DFT results

With HSE06 on r2SCAN geometries, we obtain for an O atom (bonded to 4 Zn; 3.41 Å from the defect) at an O vacancy (charge 0; the missing O was bonded to 4 Zn; nearest metals Zn at 1.5 Å, Zn at 1.8 Å, Zn at 1.9 Å, Zn at 2.8 Å and Zn at 3.3 Å) in non-crystalline In–Ga–Zn oxide with [In]:[Ga]:[Zn] = 1:1:4 (remark: such values missed their lab check; a learned potential made the glass) a quadrupole coupling C_Q of ¹⁷O of -2.78 MHz.
Calculations on Li2AuIn [F-43m] with TASK (remark: not checked against measurements) yield a ballistic conductance per area (across the (001) plane) of 0.763 ×10¹⁵ S/m², a ballistic conductance per area (across the (110) plane) of 0.743 ×10¹⁵ S/m², a ballistic conductance per area (across the (111) plane) of 0.758 ×10¹⁵ S/m² and a ballistic conductance per area (mean over all planes) of 0.754 ×10¹⁵ S/m².
Calculations on an O atom (neighbours Ga at 1.90 Å (which has 5 O), Zn at 2.09 Å (5 O), In at 2.10 Å (5 O), Zn at 2.12 Å (4 O); 3.79 Å from the defect) at interstitial H (charge -1; as H on metal; nearest metals Zn at 1.6 Å, Zn at 1.9 Å, Zn at 2.8 Å, Zn at 3.0 Å and In at 3.1 Å) in non-crystalline In–Ga–Zn oxide with [In]:[Ga]:[Zn] = 2:1:3 with r²SCAN (remark: such values missed their lab check; a learned potential made the glass; the structure isn't a minimum in HSE06; usually not the lowest form at this charge) yield a quadrupole coupling C_Q of ¹⁷O of 2.31 MHz and a field-gradient asymmetry η of 0.29.
With RPBE, we obtain for Co5 on θ-TaN(0001) terminated by a full NH layer in place of the next N (putative global minimum, unreacted with the surface) (remark: the same calculation in r2SCAN+rVV10 missed its lab check; rests on an intact structure that is metastable against reacting with the surface; a cluster changed between flat and heaped in this method; an idealized termination; the flat form isn't level) a binding energy per atom against isolated adatoms (positive if bound) of 0.42 eV, an energy to detach one atom as an isolated adatom of 0.29 eV, an energy per atom relative to the bulk metal of 1.94 eV, a binding energy per atom against free atoms (positive if bound) of 2.41 eV and an energy to split into adsorbed clusters of 3 and 2 atoms of 0.04 eV.
Calculations on the reaction between adsorbed acetylacetonate and adsorbed atomic oxygen forming CH3C(O)CC(CH3)O* and OH* on Ir(111) (acac: acetylacetonate) with rev-vdW-DF2 (remark: not checked against measurements) yield a reaction energy (each species adsorbed separately) of -0.13 eV.
Calculations on a Ga atom (bonded to 5 O at 1.84 to 2.10 Å) in non-crystalline In–Ga–Zn oxide with [In]:[Ga]:[Zn] = 4:2:3 (no defects, quench #1) with LAK on r2SCAN geometries (remark: such values missed their lab check; a learned potential made the glass; the sign means little, as η is near 1) yield a quadrupole coupling C_Q of ⁷¹Ga of 8.5 MHz.
Calculations on cubic CeO2 (ceria) [Fm-3m] (CaF2-type, under uniaxial tensile stress along [110]) with RPBE yield a true tensile stress (at 1% tensile strain) of 1.24 GPa, a true tensile stress (at 2.5% tensile strain) of 2.93 GPa, a true tensile stress (at 5% tensile strain) of 5.32 GPa, a true tensile stress (at 7.5% tensile strain) of 7.26 GPa, a true tensile stress (at 10% tensile strain) of 8.81 GPa and a true tensile stress (at 12.5% tensile strain) of 10.0 GPa.
With PBEsol + Landauer transport, we obtain for the hcp Ru(0001) / one sheet of graphene / fcc Rh(111) junction (listed from the bottom up, matched at 13:16:13 surface cells, strained by up to 0.8%, each crystal's close-packed rows turned from the last one's by 14° then 14°, taking the sheet's zigzag rows) (remark: the same calculation in r2SCAN missed its lab check on sharp joins of pure metals; an idealized interface; a layer is distorted or partly rebuilt) a specific resistance of 1.97 fΩ m², a mean electron reflection probability (incident from the lower Ru) of 76.1 %, a mean electron reflection probability (incident from the upper Rh) of 81.7 % and a Landauer conductance per area of 0.4014 ×10¹⁵ S/m².
With HSE06, we obtain for Ni on Ta's site in Ta3N5 [Cmcm] (on the 8f site with 6 N neighbours at a mean 2.09 Å) (remark: this method missed its lab check on levels) a zero phonon line (electron capture at charge -2) of 1.24 eV, a relaxation energy (electron capture at charge -2) of 0.84 eV, a mean phonon energy (electron capture at charge -2) of 68 meV, a lower bound on the Huang Rhys factor (electron capture at charge -2) of 12.2 and a classical barrier to nonradiative capture (electron capture at charge -2) of 0.05 eV.
With a collision-limit estimate on r2SCAN-D4//PBE0-D3(BJ), we obtain for the gas-phase reaction Se(OH)2 → Se(OH) + OH (remark: not checked against measurements) a log10 of an upper bound on the high-pressure rate constant in s⁻¹ (200 °C) of -13.0, a log10 of an upper bound on the high-pressure rate constant in s⁻¹ (300 °C) of -7.6 and a log10 of an upper bound on the high-pressure rate constant in s⁻¹ (400 °C) of -3.9.
With r2SCAN+rVV10, we obtain for the reaction Al(CH3)3(g) → Al(CH3)2* + CH3* (dissociative adsorption; Al(CH3)2 goes to the N atom and CH3 to the Al atom) at two bonded surface atoms (bare Al and bare N) on AlN(10-10) clean surface (1.23 nm² surface cell) (remark: this method missed its lab check on barriers) an activation barrier (from the adsorbed state) of 0.07 eV, a transition-state energy (relative to the separated reactants) of -2.94 eV and a reverse barrier of 0.17 eV.
With HSE06, we obtain for nitrogen incorporated in place of oxygen in an amorphous Ga-Zn-O network (Ga-to-Zn ratio of 1 to 1) (where the host O had one 1.89 Å bond to Ga and three bonds to Zn of 1.94, 1.97 and 2.05 Å) (remark: a learned potential made the glass; not checked against measurements, and a related check on crystals missed; one site in one model) a transition level above valence band (+1/-1) of 1.39 eV.
With r2SCAN+rVV10//rev-vdW-DF2, we obtain for the reaction Ru(EtCp)(dmpd)* + H* → Ru(dmpd)* + EtCpH* on Ru(0001) (EtCpH: 1-ethylcyclopentadiene, dmpd: 2,4-dimethylpentadienyl) (remark: the same calculation in rev-vdW-DF2 missed its lab check; an adsorbed state has a lower form, perhaps behind a barrier; the path may rise further; only an estimate, as no saddle converged) an activation barrier from the separately adsorbed reactants of 0.98 eV.
Calculations on substitutional Ga neighboring substitutional Pt in diamond cubic silicon [Fd-3m] (total magnetization (μB): 0 for q = +1, 1 for q = 0) with HSE06 (remark: such values missed their lab check) yield a relaxation energy (charge +1, from the geometry of charge 0) of 0.14 eV, a Huang Rhys factor (charge +1, from the geometry of charge 0) of 11, an effective phonon energy (charge +1, along the +1/0 configuration coordinate) of 13 meV, a relaxation energy (charge 0, from the geometry of charge +1) of 0.14 eV, a Huang Rhys factor (charge 0, from the geometry of charge +1) of 11 and an effective phonon energy (charge 0, along the +1/0 configuration coordinate) of 13 meV.
With ωB97M-V/SMD//B3LYP-D4, we obtain for the attack of H3PO4(aq) that breaks the Si–N bond of Si(NHSiH3)(NH2)2-NHSiH3 (a cluster representing silicon nitride) (3 extra explicit H2O, [etchant] = 1 M, associative pathway) (remark: this method missed its lab check) a Gibbs energy of the product complex relative to the separated reactants (25 °C) of -48.0 kJ/mol.
With ωB97M-V//PBE0-D3(BJ), we obtain for the gas-phase reaction SiMe3(iBu) → SiHMe3 + Me2C=CH2 (remark: not checked against measurements) an activation enthalpy at 298 K (one step) of 336.5 kJ/mol, a Gibbs energy of activation at 298 K and 1 bar (one step) of 339 kJ/mol, a Gibbs energy of activation at 500 K and 1 bar (one step) of 341 kJ/mol and a Gibbs energy of activation at 700 K and 1 bar (one step) of 343 kJ/mol.